Calculated properties

When v_Ir× in YIrZn₄ [F4̄3m] (24-atom cell) is calculated with BLYP (remark: doubtful: the moment doesn't fit the electron count, so bands are partly filled on this k-mesh), the total spin magnetic moment of the cell is 0.821 μB and the largest atomic spin magnetic moment is 0.055 μB. We ran HSE06 on Hgᵢ× in Hg₅ZnS₆ [P3m1] (36-atom cell, from the pure elements) (remark: doubtful: it includes the strain energy of another functional's geometry) and found that its ΔEf is 1.80 eV.